Calculations on an O atom (bonded to 2 Si at 1.59 to 1.67 Å with an angle of 139°; 3.5 Å from the defect's centre; 0.8 Å into the amorphous SiO2 from the Si/SiO2 interface at the channel's lower face) at a Si dangling bond (backed by three Si) (charge -1; 0.4 Å into the Si from the Si/SiO2 interface at the channel's lower face) in a stack of Hf0.5Zr0.5O2/SiO2 on Si(001) with HSE06 ΔSCF (remark: atoms' shifts narrowly missed their lab check; one small model of the interface) yield an O 1s binding energy shift with respect to the average peak position within the amorphous SiO$_2$ on top of the channel without the defect of -1.24 eV.
Calculations on an O atom (bonded to 3 Al at 1.76 to 2.04 Å; 1.5 Å into the amorphous Al2O3 from the interface) in a stack of (001)Ge/Al$_2$O$_3$ structure with r2SCAN ΔSCF on HSE06 geometries (remark: atoms' shifts narrowly missed their lab check; one small model of the interface) yield a ΔBE(O 1s) vs. the amorphous Al$_2$O$_3$ interior mean of -0.98 eV.
With HSE06 ΔSCF on r2SCAN geometries, we obtain for S on O's site in HfZrO4 (space group Pc) (polar orthorhombic phase, Hf and Zr in alternate (001) planes, charge +2, on the O site with 2 Hf at 2.04 to 2.13 Å and 1 Zr at 2.17 Å, atom: O with 1 S at 1.70 Å, 1 Hf at 2.09 Å and 1 Zr at 2.23 Å, 1.7 Å from the defect) (remark: such values missed their lab check) an O 1s XPS chemical shift vs. the equivalent site in the defect-free crystal of 2.54 eV and an O 1s core-level shift with respect to the site-averaged pristine bulk value of 2.30 eV.
With HSE06 ΔSCF on r2SCAN geometries, we obtain for an O atom (of a hydroxyl; neighbours Zn at 2.08 Å (which has 4 O), In at 2.22 Å (6 O), In at 2.25 Å (6 O); H at 0.971 Å; 0.97 Å from the defect) at interstitial H (charge +1; as a hydroxyl; nearest metals In at 2.7 Å, Zn at 2.8 Å, In at 2.8 Å, In at 3.1 Å and In at 3.1 Å) in InGaZnO$_4$ quenched into the amorphous state at 270 K ps⁻¹ (remark: a learned potential made the glass; includes a lasting rearrangement of the glass; without the cell's charged background, about 0.2 eV higher per unit of positive charge) an O 1s XPS binding energy shift vs. the mean over O atoms in the defect-free film of 1.51 eV.
Calculations on an O atom (bonded to C, and to Si of the surface) of intact adsorbed acetone on bare Si(100) slab with p(2×2) dimer buckling (adsorbed at a surface density of 0.85 × 10¹⁴ per cm²) with HSE06 ΔSCF on r2SCAN+rVV10 geometries (remark: not checked against measurements) yield a core-level O 1s binding-energy shift (relative to O bonded to C in gaseous acetone) of -1.94 eV.
With r2SCAN ΔSCF, we obtain for an O atom (bonded to 2 Hf at 2.00 Å and 1 Ti at 2.04 Å; 2.9 Å from the defect's centre; 2.0 Å into the amorphous HfO2 from the electrode's outer plane) at O on N's site (in the electrode's outer plane) in a stack of amorphous HfO$_2$ film with TiN(001) top and bottom electrodes (remark: atoms' shifts narrowly missed their lab check; one small model of the interface; the stack has a lower, rebuilt form; the shift's zero is unsure by a few tenths of an eV) an E$_B$(O 1s) − ⟨E$_B$⟩(O 1s in defect-free amorphous HfO$_2$, 3–5.5 Å from the metal) of -0.41 eV.
With PBEsol ΔSCF on r2SCAN geometries, we obtain for a nitrogen dopant on an oxygen site in cassiterite (SnO$_2$) (charge -1, atom: O with 3 Sn at 2.01 to 2.10 Å, 2.7 Å from the defect) (remark: such values missed their lab check) a change in oxygen 1s binding energy from its perfect-crystal value of -0.72 eV.
With r2SCAN ΔSCF on HSE06 geometries, we obtain for an O atom (bonded to 1 Si at 1.61 Å and 1 Al at 1.72 Å with an angle of 122°; 4.0 Å from the defect's centre; 0.8 Å into the amorphous SiO2 from the interface) at interstitial H (charge -1; 0.3 Å into the amorphous SiO2 from the interface) in a stack of all-amorphous Al$_2$O$_3$-on-SiO$_2$ stack (remark: atoms' shifts narrowly missed their lab check; one small model of the interface; includes a wider rearrangement of the stack; atoms move off their sites; includes this model's interface dipole; not converged with the cell's size) an O 1s binding energy shift relative to the average inside the defect-free amorphous Al$_2$O$_3$ of -1.12 eV.
Calculations on an O atom (bonded to 1 Si at 1.53 Å; 0.0 Å from the defect's centre; 5.5 Å into the amorphous SiO2 from the interface) at an O dangling bond (backed by one Si) (charge -1; 5.5 Å into the amorphous SiO2 from the interface) in a stack of SiO2 on Si(001) under 1.5% biaxial tension with PBEsol ΔSCF on HSE06 geometries (remark: atoms' shifts narrowly missed their lab check; one small model of the interface) yield a XPS binding-energy shift of O 1s from the same atom's defect-free value of -4.85 eV, an O 1s core-level shift in the initial-state approximation, with respect to the same atom in the absence of the defect of -3.97 eV and an O 1s chemical shift due to final-state effects, relative to the same atom in the defect-free system of -0.88 eV.
With r2SCAN ΔSCF on r2SCAN+rVV10 geometries, we obtain for an O atom (in a molecule with no bond to the surface; bonded to H and C; accepting an H bond from O, donating an H bond to O) of intact adsorbed iPrOH on amorphous SiO$_2$ with a surface OH density of 4.1 nm⁻² (adsorbed at a surface density of 0.69 × 10¹⁴ per cm²) (remark: not checked against measurements; one small patch, and a learned potential made the glass; the surface is metastable, as it has a lower form) a core-level O 1s binding-energy shift (relative to O bonded to H and C in gaseous iPrOH) of -0.20 eV, an initial-state part of the O 1s shift (relative to O bonded to H and C in gaseous iPrOH) of 0.95 eV and a final-state (screening) part of the O 1s shift (relative to O bonded to H and C in gaseous iPrOH) of -1.15 eV.
Calculations on an O atom (bonded to 1 Si at 1.65 Å and 2 Hf at 2.11 to 2.27 Å; 2.4 Å from the defect's centre; 0.1 Å into the amorphous SiO2 from the interface) at an O vacancy (charge 0; 0.5 Å into the monoclinic HfO2 from the interface) in a stack of monoclinic HfO2(001) on amorphous SiO2 with HSE06 ΔSCF (remark: atoms' shifts narrowly missed their lab check; one small model of the interface) yield a XPS binding-energy shift of O 1s from the same atom's defect-free value of 0.03 eV.
With LAK ΔSCF on r2SCAN geometries, we obtain for an O atom (neighbours In at 2.10 Å (which has 5 O), In at 2.21 Å (6 O), In at 2.21 Å (6 O); 2.48 Å from the defect) at an O vacancy (charge +2; the missing O was bonded to 3 In; nearest metals In at 2.5 Å, In at 2.7 Å, In at 2.8 Å, In at 2.9 Å and In at 3.6 Å) in glassy In$_2$O$_3$ (remark: not checked against measurements; a learned potential made the glass; without the cell's charged background, about 0.2 eV higher per unit of positive charge) an O 1s XPS binding energy shift vs. the mean over O atoms in the defect-free film of -0.51 eV.
With PBEsol ΔSCF on r2SCAN+rVV10 geometries, we obtain for an O atom (bonded to C and Si, and to Hf of the surface) of intact adsorbed SiMe3(OMe) on hydroxyl-covered monoclinic HfO$_2$(-111) with OH densities of 2.3 nm⁻² (terminal) and 2.3 nm⁻² (bridging) (adsorbed at a surface density of 0.76 × 10¹⁴ per cm²) (remark: not checked against measurements; at best metastable, as a reacted form is lower) a core-level O 1s binding-energy shift (relative to O bonded to C and Si in gaseous SiMe3(OMe)) of 0.47 eV.
Calculations on an O atom (of a hydroxyl; neighbours Ga at 1.86 Å (which has 5 O), Ga at 1.95 Å (5 O); H at 0.970 Å; 0.97 Å from the defect) at interstitial H (charge +1; as a hydroxyl; nearest metals Ga at 2.3 Å, Ga at 2.3 Å, Ga at 2.8 Å, Ga at 2.8 Å and Ga at 3.2 Å) in amorphous Ga2O3 with r2SCAN ΔSCF (remark: a learned potential made the glass; without the cell's charged background, about 0.2 eV higher per unit of positive charge) yield an O 1s XPS binding energy shift vs. the mean over O atoms in the defect-free film of 1.88 eV.
Calculations on an O atom (bonded to 2 Al at 1.72 Å with an angle of 119°; 4.8 Å into the amorphous Al2O3 from the interface at the Ga face (0001) of GaN) in a stack of Al$_2$O$_3$/GaN(0001) stack with PBEsol ΔSCF on HSE06 geometries (remark: atoms' shifts narrowly missed their lab check; one small model of the interface; the glass has partly ordered) yield a ΔBE(O 1s) vs. the amorphous Al$_2$O$_3$ interior mean of -0.84 eV, an initial-state ΔBE(O 1s) vs. mean line in the a-Al$_2$O$_3$ interior of -0.58 eV and an electronic relaxation contribution to the O 1s BE shift from the average over interior oxygen atoms of the amorphous Al$_2$O$_3$ of -0.26 eV.
Calculations on an O atom (bonded to 3 Al at 1.74 to 1.99 Å; 2.5 Å from the defect's centre; 5.3 Å into the amorphous Al2O3 from the interface) at an O vacancy (charge +2; 5.2 Å into the amorphous Al2O3 from the interface) in a stack of all-amorphous Al$_2$O$_3$-on-InGa$_3$Zn$_2$O$_8$ stack with PBEsol ΔSCF on HSE06 geometries (remark: atoms' shifts narrowly missed their lab check; one small model of the interface) yield a XPS binding-energy shift of O 1s from the same atom's defect-free value of 0.89 eV, an O 1s core-level shift in the initial-state approximation, with respect to the same atom in the absence of the defect of 1.07 eV and an O 1s chemical shift due to final-state effects, relative to the same atom in the defect-free system of -0.18 eV.